Calculations on In2GaN3 (space group Cmc21) with PET-OMat-S (machine-learned potential) yield a ΔE_f of -0.12 eV per atom.
Calculations on Ti3MoN2 (space group Imm2) with PET-OMat-S (machine-learned potential) yield a ΔE_f of -1.10 eV per atom.